Computed values

With r2SCAN+rVV10, we obtain for MoSr24Si7O7N (space group P1) a formation energy per atom of -1.30 eV/atom.

With r2SCAN, we obtain for Al4Pt2Ir2Co (space group I4/mmm) a formation energy per atom of -0.88 eV/atom.

With r2SCAN, we obtain for AlRhF6 (space group Fm-3m) a formation energy per atom of -2.74 eV/atom.

With r2SCAN+rVV10, we obtain for GaLi5As2S (space group I-4m2) a formation energy per atom of -0.96 eV/atom.

Calculations on In2Ge2O7 (space group C2/m) (no spin) with r2SCAN yield a formation energy per atom of -1.83 eV/atom.

With r2SCANh, we obtain for beryllium selenide (space group C2/m) a formation energy per atom of -0.46 eV/atom.

With r2SCAN+rVV10, we obtain for Ti5NaO4 (space group P63/mmc) a formation energy per atom of -2.29 eV/atom.

With r2SCAN, we obtain for In2Tl2PtPd3Ba2 (space group Pm) a formation energy per atom of -0.60 eV/atom.

With r2SCAN, we obtain for Th25LaBa5P32 (space group P3m1) a formation energy per atom of -1.65 eV/atom.

Calculations on TlDy4In3Se8 (space group P-6m2) with r2SCAN+rVV10 yield a formation energy per atom of -1.53 eV/atom.

Calculations on Lu3SeS (space group P4/nmm) with r2SCAN+D4 yield a formation energy per atom of -1.53 eV/atom.

With r2SCAN, we obtain for Ga4Co2Fe (space group I4/mmm) a formation energy per atom of -0.12 eV/atom.

With r2SCAN, we obtain for Sr8Ca7CuO16 (space group P1) a formation energy per atom of -2.86 eV/atom.

Calculations on NbYCa2O6 (space group P21/c) with r2SCAN yield a formation energy per atom of -3.40 eV/atom.

Calculations on Al2Cr3O12 (space group Pbcn) with r2SCAN yield a formation energy per atom of -2.18 eV/atom.

Calculations on Re2VTi3O (space group Fd-3m) with r2SCAN yield a formation energy per atom of -1.05 eV/atom.

Calculations on Cs4Bi2S (space group C2/m) with r2SCAN+rVV10 yield a formation energy per atom of -0.78 eV/atom.

With r2SCAN, we obtain for Ta6Hf2KC4Se8 (space group P-3m1) a formation energy per atom of -1.05 eV/atom.

Calculations on Mg2Te3O8 (space group C2/c) with r2SCAN yield a formation energy per atom of -1.74 eV/atom.

With r2SCAN, we obtain for Mo3W4Sb4S14 (space group P-3) a formation energy per atom of -0.78 eV/atom.

With r2SCAN, we obtain for Al3Y4Sr4Ba4SiO17N2F (space group Cm) a formation energy per atom of -3.17 eV/atom.

Calculations on Sc5Ta2N5 (space group I4/mmm) with r2SCAN yield a formation energy per atom of -1.73 eV/atom.

With optB86b-vdW, we obtain for Cu2LuDyO4 (space group P-3m1) a formation energy per atom of -2.50 eV/atom.

Calculations on GaNaSe2 (space group I-4m2) with r2SCAN+rVV10 yield a formation energy per atom of -0.94 eV/atom.